Simulation summary

double perovskite NiMnIn2O6, (010) surface, 8.0 Å film | r²SCAN | IP: 6.16 eV
Na3Ba3PBi2 (P-62m), (10-10) surface, 14.5 Å film | HSE | IP: 3.11 eV